Calculations on tetragonal YRu2P2 (space group No. 139) with DFT (r2SCAN) yield a shear modulus of 107 GPa and a Young's modulus of 266 GPa.
With DFT (r2SCAN), we obtain for orthorhombic Tm3Rh2Ge2 (space group No. 57) a shear modulus of 38 GPa and a Young's modulus of 103 GPa.
Calculations on orthorhombic Be3SiPS2Cl3 (space group No. 24) with r²SCAN+rVV10 yield a shear modulus of 32 GPa and a Young's modulus of 75 GPa.
Calculations on orthorhombic Li3AlAs2 (space group No. 64) with DFT (r2SCAN) yield a shear modulus of 39 GPa and a Young's modulus of 91 GPa.
With r²SCAN+rVV10, we obtain for tetragonal CuGaSiTe4 (space group No. 82) a shear modulus of 24 GPa and a Young's modulus of 61 GPa.
With r²SCAN+rVV10, we obtain for ZrGe2Te4 (space group Cmmm) a shear modulus of 31 GPa and a Young's modulus of 75 GPa.
With DFT (r2SCAN), we obtain for monoclinic Ca3ScAlSiS8 (space group No. 11) a shear modulus of 23 GPa and a Young's modulus of 61 GPa.
With r²SCAN+rVV10, we obtain for tetragonal Ca7PbSe6S2 (space group No. 123) a shear modulus of 37 GPa and a Young's modulus of 90 GPa.
With DFT (r2SCAN), we obtain for monoclinic Sr4Co3O10 (space group No. 14) a shear modulus of 59 GPa and a Young's modulus of 151 GPa.
Calculations on triclinic MgAg7BeIn23As16Se16 (space group No. 1) with DFT (r2SCAN) yield a shear modulus of 20 GPa and a Young's modulus of 54 GPa.
Calculations on Li4CaSi2S2 (space group P-3m1) with DFT (r2SCAN) yield a shear modulus of 41 GPa and a Young's modulus of 97 GPa.
With DFT (r2SCAN), we obtain for trigonal Ni(IO3)2 (nickel diiodate) (space group No. 143) a shear modulus of 26 GPa and a Young's modulus of 64 GPa.
Calculations on monoclinic Ba2BiI (space group No. 15) with r²SCAN+rVV10 yield a shear modulus of 13 GPa and a Young's modulus of 34 GPa.
With DFT (r2SCAN), we obtain for tetragonal NaAlSi2As4 (space group No. 82) a shear modulus of 24 GPa and a Young's modulus of 63 GPa.
With DFT (PBEsol), we obtain for monoclinic V2WCr2As4 (space group No. 12) a shear modulus of 92 GPa and a Young's modulus of 229 GPa.
With r²SCAN+D4, we obtain for orthorhombic Bi2PtO4 (space group No. 64) a shear modulus of 22 GPa and a Young's modulus of 56 GPa.
Calculations on tetragonal RbPrSe4 (space group No. 125) with r²SCAN+rVV10 yield a shear modulus of 21 GPa and a Young's modulus of 54 GPa.
Calculations on cubic LiThPtIn (space group No. 216) with DFT (r2SCAN) yield a shear modulus of 46 GPa and a Young's modulus of 121 GPa.
With DFT (r2SCAN), we obtain for cubic Yb3Al2Si3O12 (space group No. 230) a shear modulus of 101 GPa and a Young's modulus of 252 GPa.
With r²SCAN+D4, we obtain for TiNbTe4 (space group C2/m) a shear modulus of 21 GPa and a Young's modulus of 51 GPa.
With r²SCAN+U, we obtain for orthorhombic CuCoVO4 (space group No. 63) a shear modulus of 47 GPa and a Young's modulus of 128 GPa.
Calculations on monoclinic MgFeGe2O6 (space group No. 15) with r²SCAN+U yield a shear modulus of 64 GPa and a Young's modulus of 165 GPa.
Calculations on monoclinic Dy3ThV4O12 (space group No. 11) with DFT (r2SCAN) yield a shear modulus of 76 GPa and a Young's modulus of 202 GPa.
With r²SCAN+rVV10, we obtain for GeSi11C12 (space group P31m) a shear modulus of 198 GPa and a Young's modulus of 461 GPa.